SiH adsorbed on Rh(211)
functional: rev-vdW-DF2
remark: this method missed its lab check
formation energy (against SiH4(g) and H2(g)): -2.67 eV

boron adatom on the (321) surface of molybdenum
functional: RPBE//rev-vdW-DF2
remark: the same calculation in rev-vdW-DF2 missed its lab check
formation energy (against BH3(g) and H2(g)): -1.11 eV

Ru(chd) adsorbed on Ru(10-11), chd: 1,3-cyclohexadiene
functional: RPBE//rev-vdW-DF2
remark: the same calculation in rev-vdW-DF2 missed its lab check
formation energy (against Ru(s), CH4(g) and H2(g)): 6.90 eV

interstitial F in non-crystalline InGaZnO$_4$, site of a threefold-coordinated fluoride anion at charge -1, F bound to Ga at 1.88 Å and In at 2.49 and 2.56 Å, E$_F$ at the bottom of the conduction band, with respect to ½F$_2$
functional: HSE06 (relaxed in HSE06)
remark: a learned potential made the glass; not checked against measurements; one site in one model
formation energy (charge -1): -2.89 eV